DFT results

Calculations on LaCuSe2 in P21/c with r2SCAN yield an electrons per atom (filled shells, La 5d) of 1.8, an electrons per atom (filled shells, La 4f) of 0.2, a band centre from the valence band top (filled shells, La 4f) of -1.74 eV, an electrons per atom (filled shells, Cu 3d) of 9.8, a band centre from the valence band top (filled shells, Cu 3d) of -2.04 eV and an electrons per atom (filled shells, Se 4p) of 4.7.
With r2SCAN, we obtain for PbFCl-type lanthanum fluorosulfide a gap slope with pressure of -20.8 meV/GPa, a calculated gap slope with log volume of 2.05 eV, a calculated least direct gap slope with log volume of 2.05 eV and a hydrostatic bulk modulus of 98.6 GPa.